First-principles data

At the r²SCAN level, CaNbNi10 [Pmmm, orthorhombic] shows a ΔEf of -0.04 eV per atom.